DFT (PBEsol) predicts that a neutral vacant Ba site (8-fold site) in Ba2 Bi1 (space group I4/mmm, No. 139) (supercell size: 30 atoms) has a near-Fermi-level density of states (DOS, window half-width ≈ 0.4 eV) of 0.586 states/eV per atom.
HSE06 hybrid DFT gives LaZnIn (space group P31m) a near-Fermi-level density of states (DOS, window half-width ≈ 0.4 eV) of 0.522 states/eV per atom.
optB88-vdW predicts that ordered Mg0.625Zn0.375 (space group C2/m, No. 12) (remark: doubtful) has a near-Fermi-level density of states (DOS, window half-width ≈ 0.4 eV) of 0.304 states/eV per atom.
TM predicts that Cu2 Pb1 S2 Se1 (space group Cm, No. 8) has a near-Fermi-level density of states (DOS, window half-width ≈ 0.4 eV) of 0.601 states/eV per atom.
r2SCAN+SOC gives La2 Mg1 Pt3 Zn4 (space group P-4m2, No. 115) a near-Fermi-level density of states (DOS, window half-width ≈ 0.4 eV) of 0.495 states/eV per atom.
HSE06 hybrid DFT predicts that Nb-site Ta (site 2 of 2) in alpha-Nb2C (space group Pnma, No. 62) (1 in every 16 substituted) has a near-Fermi-level density of states (DOS, window half-width ≈ 0.4 eV) of 0.219 states/eV per atom.
optB88-vdW predicts that As2 Hf1 Mn1 (space group P-3m1, No. 164) has a near-Fermi-level density of states (DOS, window half-width ≈ 0.4 eV) of 0.508 states/eV per atom, a spin polarization ratio near the Fermi energy of -15.73 % and a max. atomic spin moment m_s of 3.175 μB.
r2SCAN+D3(BJ) predicts that S-site P (next to 3 Re) in Re3 S4 Sn1 Te4 (space group R3m, No. 160) (1 in every 16 substituted) has a near-Fermi-level density of states (DOS, window half-width ≈ 0.4 eV) of 0.400 states/eV per atom.
HSE12 predicts that Ni-site Al in Ir1 Nb1 Ni1 Zn1 (space group I-4m2, No. 119) (1 in every 8 substituted) has a near-Fermi-level density of states (DOS, window half-width ≈ 0.4 eV) of 0.354 states/eV per atom.
r2SCAN+SOC gives a neutral In-on-Sr antisite defect in In3 Mg5 Sr2 (space group P-4m2, No. 115) (supercell size: 30 atoms) a near-Fermi-level density of states (DOS, window half-width ≈ 0.4 eV) of 0.434 states/eV per atom.
HISS gives Ag8 Au3 (space group C2/m, No. 12) a near-Fermi-level density of states (DOS, window half-width ≈ 0.4 eV) of 0.215 states/eV per atom.
DFT (PBEsol) gives a neutral vacant O site (site 1 of 4) in Nb1 O8 Ti2 W1 (space group Cmm2, No. 35) (supercell size: 24 atoms) a near-Fermi-level density of states (DOS, window half-width ≈ 0.4 eV) of 0.570 states/eV per atom.
HISS predicts that Ba1 Ir1 P1 (space group P213, No. 198) has a near-Fermi-level density of states (DOS, window half-width ≈ 0.4 eV) of 0.234 states/eV per atom.
HSE06 hybrid DFT gives MgLaSn (space group P63/mmc) a near-Fermi-level density of states (DOS, window half-width ≈ 0.4 eV) of 0.227 states/eV per atom.
r2SCAN-L gives GdCu5 (space group F-43m) a near-Fermi-level density of states (DOS, window half-width ≈ 0.4 eV) of 0.484 states/eV per atom, a spin polarization ratio near the Fermi energy of -8.47 % and a max. atomic spin moment m_s of 6.787 μB.
DFT (PBEsol) gives a neutral W vacancy (site 1 of 2) in TiWN2 (space group P3m1) (32-atom cell) a near-Fermi-level density of states (DOS, window half-width ≈ 0.4 eV) of 0.512 states/eV per atom.
DFT-LDA predicts that Al2 Cu1 Se4 (space group P-42m, No. 111) has a near-Fermi-level density of states (DOS, window half-width ≈ 0.4 eV) of 0.466 states/eV per atom.
r2SCAN meta-GGA predicts that a neutral Sn-on-Ge antisite defect (site 2 of 6) in ordered Sn0.25Ge0.75 (space group P3m1, No. 156) (supercell size: 32 atoms) has a near-Fermi-level density of states (DOS, window half-width ≈ 0.4 eV) of 0.156 states/eV per atom.
TM gives Fe1 Pd14 Ta1 (space group P4/mmm, No. 123) a near-Fermi-level density of states (DOS, window half-width ≈ 0.4 eV) of 0.983 states/eV per atom, a spin polarization ratio near the Fermi energy of -11.08 % and a max. atomic spin moment m_s of 3.298 μB.
HSE06 hybrid DFT predicts that Ta-site Hf in Mo9 Ta2 (space group P-1, No. 2) (1 in every 6 substituted) has a near-Fermi-level density of states (DOS, window half-width ≈ 0.4 eV) of 0.386 states/eV per atom.
HSE12s gives O1 Si1 Ti3 (space group Cmcm, No. 63) a near-Fermi-level density of states (DOS, window half-width ≈ 0.4 eV) of 0.303 states/eV per atom.
BEEF-vdW gives a neutral Ge vacancy in Zr4GaGeC2 (space group P-6m2) (32-atom cell) a near-Fermi-level density of states (DOS, window half-width ≈ 0.4 eV) of 0.424 states/eV per atom.
HSE06 hybrid DFT gives a neutral vacant Y site in Mg9 Sr1 Y2 (space group R-3m, No. 166) (supercell size: 48 atoms) a near-Fermi-level density of states (DOS, window half-width ≈ 0.4 eV) of 0.635 states/eV per atom.
HSE06 hybrid DFT predicts that C5 Ta1 Ti3 W1 (space group R3m, No. 160) has a near-Fermi-level density of states (DOS, window half-width ≈ 0.4 eV) of 0.229 states/eV per atom.